First-principles data

Crystal & Symmetry & System & Method & Remark & Specific surface energy [J/m^2] & experimental value \\
\hline
(0001)-oriented dhcp Cu surface & - & d$_{slab}$ = 10.3 Å & LDA (VWN) & doubtful: it includes the strain energy of another functional's geometry & 1.82 & Cu (Fm-3m): mean surface energy = 1.67 J/m² (near melting point) \\
(001)-oriented gamma-AlLiO$_{2}$ surface & - & d$_{slab}$ = 9.4 Å & DFT-PBEsol & - & 1.71 & - \\
(11-20)-oriented trigonal PtSeTe surface & P-3m1, No. 164 & d$_{slab}$ = 3.9 Å & PET-OMAD-S (machine-learned potential) & doubtful & 0.60 & - \\
(100)-oriented monoclinic FeNi surface & C2/m, No. 12 & d$_{slab}$ = 16.5 Å & DFT-PBE & - & 1.94 & - \\
Ga3P2As & Imm2 & (010) surface, 11.7 Å film & PET-MAD-S 1.6+D3(BJ) (machine-learned potential) & - & 1.03 & - \\
(001)-oriented rock-salt NY surface & - & d$_{slab}$ = 4.9 Å & PET-OMAD-S+D3(BJ) (machine-learned potential) & - & 1.55 & - \\
RuNiSi4 & P4/mmm & (101) surface, 6.4 Å film & DFT-r2SCAN & doubtful: it includes the strain energy of another functional's geometry & 1.21 & - \\
(0001)-oriented beta-N$_{4}$Sn$_{3}$ surface & P6$_{3}$/m, No. 176 & d$_{slab}$ = 8.6 Å & PET-OMAD-S (machine-learned potential) & - & 1.67 & - \\
(10-10)-oriented trigonal C$_{3}$Nb$_{2}$Ta surface & P-3m1, No. 164 & d$_{slab}$ = 5.4 Å & DFT-PBEsol & - & 3.52 & - \\
(11-20)-oriented rhombohedral NiPd surface & R-3m, No. 166 & d$_{slab}$ = 8.1 Å & PET-OMat-S (machine-learned potential) & - & 1.74 & - \\
(100)-oriented orthorhombic FeSeTe surface & Pmn2$_{1}$, No. 31 & d$_{slab}$ = 7.4 Å & SevenNet-0+D3(BJ) (machine-learned potential) & - & 1.22 & - \\
(110)-oriented orthorhombic BC$_{2}$P surface & P222$_{1}$, No. 17 & d$_{slab}$ = 5.7 Å & DFT-PBEsol & - & 2.04 & - \\
(010)-oriented monoclinic GeN$_{4}$Si$_{2}$ surface & P2$_{1}$/m, No. 11 & d$_{slab}$ = 7.4 Å & PBE+D3(BJ) & doubtful: it includes the strain energy of another functional's geometry & 2.72 & - \\
(11-20)-oriented trigonal Al$_{2}$As$_{3}$Ga surface & P3m1, No. 156 & d$_{slab}$ = 4.0 Å & PET-OMat-S (machine-learned potential) & - & 0.53 & - \\
(010)-oriented orthorhombic AlNbO$_{4}$ surface & Pbcn, No. 60 & d$_{slab}$ = 11.3 Å & MACE-MPA-0 (machine-learned potential) & - & 0.87 & - \\
In2GaAl2As5 & Cm & (010) surface, 6.2 Å film & DFT (LDA) & doubtful: it includes the strain energy of another functional's geometry & 0.83 & - \\